DFT results

r2SCAN+D3(BJ) run on Mg2Cd2S3Te (P3m1), (11-20) surface, 6.3 Å film finished: electron affinity = 3.3 eV
r2SCAN meta-GGA run on AgLaPt4 (F-43m), Ni_Pt defect, sublattice concentration 1/16 finished: density of states within about 0.4 eV of the Fermi level = 0.588 states/eV per atom
r2SCAN+SOC run on BiLa3Sn4 (I4/mcm), Ge_Bi defect, sublattice concentration 1/4 finished: density of states within about 0.4 eV of the Fermi level = 0.526 states/eV per atom
DFT (PBEsol) run on CrGeMn2N (I4/mcm), (100) surface plane, 5.2 Å thick film finished: mean distance to the nearest neighbour = 1.953 Å, distance between the film's outermost nuclei = 4.305 Å, shortest distance between two atoms = 1.807 Å
B1WC run on Li2NaSb (Fm-3m) finished: calculated widest gap near the Fermi level = 1.420 eV, calculated gap between filled and empty levels = 1.420 eV
PBEsol+DMFT run on D022 Al3V (I4/mmm), W_Al defect (site 2 of 2), dopant: W, 16.7% finished: largest lasting moment of a d shell in the paramagnet = 0.292 μB, largest instantaneous moment of a d shell = 1.864 μB
DFT (PBEsol) run on InPt6Sc (P4/mmm), Al_In defect, sublattice concentration 1/4 finished: substitution energy = -1.1 eV
r2SCAN meta-GGA run on Ag4Zn2Al (Cmmm), neutral Ag vacancy (10-fold site), 28-atom cell finished: mean outward shift of the defect site's first shell of neighbours = -0.056 Å, largest shift of a host atom = 0.145 Å
HSE06 hybrid DFT run on B2Mo2V (P4/mbm), (101) surface plane, 8.2 Å thick film finished: work function = 3.8 eV
DFT (PBEsol) run on As2MgSb2Si2Zn (C2) (remark: doubtful) finished: electron effective mass = 0.07 electron masses
MACE-MPA-0 (machine-learned potential) run on AsCa2H (P4/nmm), (001) surface plane, 8.1 Å thick film finished: surface energy = 0.7 J/m²
r2SCAN meta-GGA run on TiAlMo12 (P2/m) finished: formation energy = -0.1 eV per atom
HSE06 hybrid DFT run on CdHg3Se5Zn (Imm2), (100) surface plane, 8.5 Å thick film finished: electron affinity = 4.4 eV
PET-MAD-S 1.6 (machine-learned potential) run on BaSbAs (P21/m) finished: formation energy = -1.0 eV per atom
HSE06 hybrid DFT run on La3Cu2Sn2 (Immm), (100) surface, 4.4 Å film finished: calculated band gap = 0.0 eV
r2SCAN+SOC run on Ge2Si2TaW (P4/mmm), Si_Ge⁰ defect, cell size N_atoms = 24 finished: density of states within about 0.4 eV of the Fermi level = 0.226 states/eV per atom
GAM run on BrCl2NbO (C2), Vac_O⁰ defect, cell size N_atoms = 30 finished: calculated widest gap near the Fermi level = 1.783 eV, calculated gap between filled and empty levels = 0.000 eV
DFT (PBEsol) run on CKN (Pmmn) finished: calculated widest gap near the Fermi level = 5.029 eV, calculated gap between filled and empty levels = 5.029 eV
HSE06 hybrid DFT run on FSeY (P6_3/mmc), (11-20) surface plane, 9.9 Å thick film finished: ionization energy = 7.1 eV
r2SCAN meta-GGA run on O4SiZn2 phase II, As_Si defect, sublattice concentration 1/6 finished: substitution energy = 6.7 eV
DFT-LDA run on BiSb4Sn5 (Fmmm), As_Sn defect (next to 1 Bi and 5 Sb), sublattice concentration 1/15 finished: density of states within about 0.4 eV of the Fermi level = 0.506 states/eV per atom
DFT (PBEsol) run on MgPdCuO4 (Imma), neutral Cu vacancy, 28-atom cell (remark: doubtful: the moment doesn't fit the electron count, so bands are partly filled on this k-mesh) finished: net spin moment of the cell = 1.312 μB, largest spin moment on one atom = 0.551 μB
DFT-LDA run on LaRhScSi2 (I-4m2), (100) surface plane, 4.2 Å thick film (remark: doubtful: it includes the strain energy of another functional's geometry) finished: surface energy = 1.5 J/m²
TM run on Pd4SnY2 (R-3m), (10-11) surface plane, 11.6 Å thick film finished: density of states within about 0.2 eV of the Fermi level = 0.557 states/eV per atom